AlV$_{3}$Nb$_{2}$ (space group R$\bar{3}$m, rhombohedral), neutral vacancy on the Nb sublattice, 24 atoms per supercell, pure elements as reference by vdW-DF2 -> ΔE$_{f}$ 3.37 eV
AuAgCuIn (space group P3m1), neutral Ag vacancy, 36-atom cell, from the pure elements by r2SCAN meta-GGA (remark: doubtful: the cells may differ in a second way, such as a distortion that only some of them made, so their differences needn't come from the stated change) -> ΔE$_{f}$ 0.57 eV
Cu$_{3}$AgSr$_{2}$P$_{4}$ (space group P$\bar{4}$m2, tetragonal), neutral Ag self-interstitial, 30 atoms per supercell, pure elements as reference by vdW-DF2 (remark: doubtful: it includes the strain energy of another functional's geometry) -> ΔE$_{f}$ 3.31 eV
Cs2LuAgCl6 (space group Fm-3m), neutral Cs vacancy, 40-atom cell, from the pure elements by MS0 (remark: doubtful: it includes the strain energy of another functional's geometry) -> ΔE$_{f}$ 5.09 eV